O vacancy with added S near the interface of orthorhombic Hf0.5Zr0.5O2(100) on amorphous SiO2, in o-Hf0.5Zr0.5O2, 0.3 Å away from interface 1 | TASK (remark: one site in one model; a metastable level in HSE06; includes a wider rearrangement of the stack; the same calculation in HSE06 missed its lab check) | defect charge transition energy (+3/+2) above the valence band edge of orthorhombic Hf0.5Zr0.5O2: 0.57 eV
O vacancy near the o-Hf0.5Zr0.5O2(100)/a-Al2O3 interface, 3.9 Å from interface 2 in a-Al2O3, coordinated by 3 Al | HISS (remark: one site in one model; a metastable level in HSE06; a nearby site is lower; a lower state of another sort isn't counted; includes a wider rearrangement of the stack; not converged with the cell's size; a lower structure may be missing; the same calculation in HSE06 missed its lab check) | defect charge transition energy (+2/+1) above the valence band edge of orthorhombic Hf0.5Zr0.5O2: 5.93 eV